Q: What does ωB97M-V//ωB97X-D3(BJ) give for gaseous SnCl(OEt) (name: chloro(ethoxo)tin)?
A: The cation relaxation energy (E_relaxed − E_neutral geometry) is -0.60 eV and the ΔE for anion relaxation from the neutral equilibrium structure is -0.22 eV.